Calculated properties

antiperovskite Mn3SnN (Pm-3m) by r2SCAN meta-GGA -> volume per atom 13.7 Å^3/atom
ordered InSb₀.₂₅As₀.₇₅ (P-43m, No. 215) by r2SCAN+rVV10 -> volume per atom 29.7 Å^3/atom